First-principles data

crystal  symmetry  system  theory  50% quantile of the κ_L-weighted phonon frequency distribution [cm-1]  90% quantile of the κ_L-weighted phonon frequency distribution [cm-1]
orthorhombic MgGeN2  Pna21, No. 33  at 300 K  r2SCAN  90  213
La2MnN3  Immm, No. 71  at 600 K  r2SCAN  92  319
Ag2NiCrF7 weberite  -  at 300 K  r2SCAN+U  78  433
NaCaLaH6  P3  at 300 K  r2SCAN  83  179
Li6UO6  R-3m, No. 166  at 600 K  r2SCAN  66  216
In4Sn3O12  P1, No. 1  at 300 K  r2SCAN  49  155
LiSmP4O12  C2/c, No. 15  at 600 K  r2SCAN  54  480
KPr(SeO4)2  P21/c, No. 14  at 300 K  r2SCAN  40  132
K3PS4  Pnma, No. 62  at 300 K  r2SCAN+rVV10  34  102
NiPdS4  C2/c, No. 15  at 300 K  r2SCAN+rVV10  49  141
wurtz-kesterite Ag2ZnSiS4  -  at 300 K  r2SCAN  24  111
CaFeO2  P-421m  at 300 K  r2SCAN+U  77  247
Sr2MnAsO6  I4/m  at 300 K  r2SCAN+U  82  235
TiPd4Al5  P4/mmm  at 600 K  r2SCAN  76  262
V9S8  P1, No. 1  at 600 K  r2SCAN  63  124
LiAlSe2  Pna21, No. 33  at 300 K  r2SCAN  38  96